LiSnP (P63mc, no. 186); optPBE-vdW; DOS within ~0.2 eV of EF: 0.260 states/eV per atom